Calculated properties

## hydroxylated anatase TiO2(001), with 4.7 terminal OH per nm², surface Ti atom (bonded to 5 O, and to I of the adsorbate; 1.6 Å below the adsorbate-free surface's top heavy atom; one of 3 alike) beside intact adsorbed HfI4, coverage 0.78 per nm²
PBEsol ΔSCF on r2SCAN+rVV10 geometries results
remark: its lab check passed, but had no case like this; the real surface's full reconstruction is left out; its calibration, in a metal, may not carry over; less sure, as electrons probably drifted into a level that the hole pulls down; less sure for a transition metal in a compound
Ti 2p3/2 binding energy (referenced to the vacuum level of the adsorbate-free surface, calibrated to one measured line): 462.65 eV